First-principles data

Within r²SCAN, BaTi5O11 (P21/c, monoclinic) is found to have a computed E_gap of 3.1 eV.

RhHf7(P2O7)8 (P1) was studied in r²SCAN, where its modulus of elasticity in shear equals 36 GPa and its Young's modulus equals 75 GPa.

The (01-18) facet of Li3Al2 (R-3m, rhombohedral) was studied in r²SCAN, where its work function Φ equals 3.4 eV.

Within r²SCAN, β-Nb2N (P-31m) is found to have a ρ of 8.21 g cm⁻³, an energy relative to competing phases of -149 meV per atom, an atomisation energy per atom of 6.94 eV atom⁻¹ and a DOS at the Fermi level of 0.37 per eV per atom. When Nb2N (phase not stated) is measured, the density is 8.08 g/cm³.

Ca2Cl3F (C2/m, monoclinic) was studied in r2SCAN+rVV10, where its enthalpy of formation equals -3.1 eV atom⁻¹.

SbSe2 (C2/m, monoclinic) was studied in HSE06, where its computed min. direct gap equals 1.29 eV.

Within r²SCAN, the (221) facet of L12 LuPt3 is found to have a surface energy of 2.0 J/m².

Within r²SCAN, Cl in an interstitial position in RbPrB12 (Fm-3m, cubic) (remark: 4f moments left out) is found to have a Cl binding energy (one added atom) of -4.26 eV, a relaxation volume Ω_rel of an interstitial chlorine atom of 29.7 Å³ and a net spin moment change of the simulation cell after inserting one chlorine atom of 0.00 μ_B.

Within r²SCAN, Mg3Te2Se (Cc, monoclinic) is found to have a volume per atom of 31 Å³ per atom.

Mg5CdO6 (C2/m) was studied in HSE06, where its computed min. direct gap equals 5.01 eV.

Within r²SCAN, Al4SiO8 (C2/m, monoclinic) is found to have an enthalpy of formation of -3.2 eV atom⁻¹.

cuspidine-type La4Ga2O9 was studied in r²SCAN, where its ρ equals 5.68 g cm⁻³, its energy relative to competing phases equals -4 meV per atom and its atomisation energy per atom equals 6.35 eV atom⁻¹.

YZrN2 (R-3m) was studied in r²SCAN, where its B0 equals 216 GPa.

Within r2SCAN+rVV10, harmonic, K2MgCl4 (I4/mmm, tetragonal) is found to have a lowest zone-center optical phonon frequency from r2SCAN (imaginary modes shown as negative) of 69 1/cm, a highest Γ-point phonon frequency without LO-TO splitting (r2SCAN) of 326 1/cm, a lowest phonon frequency at cell-doubling wave vectors from r2SCAN (negative values denote imaginary modes) of -25 1/cm, a frequency of the most unstable phonon mode from r2SCAN (negative, or 0 if all modes are stable) of -25 1/cm and an upper limit of the r2SCAN phonon spectrum of 369 1/cm.

RbC4O3N2H4Cl (P21/c, monoclinic) (face: (1 1 1)) was studied in r²SCAN, where its {111} Wulff area fraction equals 13 %.

TiSnO4 (Cmmm, orthorhombic) was studied in HSE06, where its computed min. direct gap equals 3.47 eV, its ρ equals 5.72 g cm⁻³ and its energy relative to competing phases equals 34 meV per atom.